DFT results

Fe2CoPt2Mn3 in C2/m | MACE-MPA-0 (machine-learned potential) | arithmetic mean of the Voigt and Reuss shear moduli 72.24 GPa | VRH Young's modulus 184.3 GPa | highest zone-center phonon frequency of the computed cell 248.3 1/cm
NiSi3P4 in Fmm2, substitutional Tl on the Si site (Tl_Si) (site 2 of 2), under +0.75% of biaxial strain in the (110) plane, 1 in 12 | PBEsol | substitution energy 1.65 eV
Pd (001) in Fm-3m, 17.6 Å film | r2SCAN+SOC | work function φ 5.08 eV; vs experimental value: Pd (Fm-3m): work function = 4.98 eV
Sr2SnBiP2 (110) in P4mm, 12.6 Å film | PBE | near-Fermi-level density of states (DOS, window half-width ≈ 0.2 eV) 0.324 states/eV per atom
CuO in F-43m | PBEsol | near-Fermi-level density of states (DOS, window half-width ≈ 0.4 eV) 1.046 states/eV per atom
anhydrite (CaSO4) in Cmcm, (001) slab, 7.0 Å film | HSE06 | E_vac − E_CBM 1.23 eV
Ga2NP (11-20) in P3m1, 7.1 Å film | LDA (remark: doubtful: it includes the strain energy of another functional's geometry) | surface energy per unit area 0.67 J m-2
InSbTe3 in R3m, ultrathin sheet, 1 layer | LDA (remark: doubtful) | E_vac − E_CBM 5.16 eV
ordered Sc0.75In0.25N (11-20) in R-3m, 6.4 Å film | PBEsol | surface energy per unit area 2.36 J m-2
rhombohedral CsGeBr3 in R3m | PBE | volume per atom 37.9 Å³/atom
Sc2GaAlO6 in R3, substitutional Si on the Ga site (Si_Ga), 1 in 4 | PBEsol | substitution energy 0.16 eV
Sr2CuO3 in Immm, neutral Sr interstitial, 30-atom cell | PBE | near-Fermi-level density of states (DOS, window half-width ≈ 0.4 eV) 0.184 states/eV per atom
Hf2Zr2C3N in R-3m, neutral Hf-on-Zr antisite (Hf_Zr), 32-atom cell | PBEsol | mean outward NN displacement Δr around the defect -0.016 angstrom | max. displacement of host atoms 0.021 angstrom
Sn3Ge5Si4C4 in Cm | PET-OMat-S (machine-learned potential) | ΔEf 0.22 eV per atom
ScAlO3 in R-3c | PBE (remark: doubtful: the cell is unstable against strain in DFT) | second-order elastic constant C11 212.2 GPa | second-order elastic constant C12 356.8 GPa | second-order elastic constant C13 83.73 GPa | second-order elastic constant C33 301.9 GPa | second-order elastic constant C44 95.93 GPa
TiMoN2 in P-3m1, (10-10) surface, 9.8 Å film | LDA | near-Fermi-level density of states (DOS, window half-width ≈ 0.2 eV) 0.438 states/eV per atom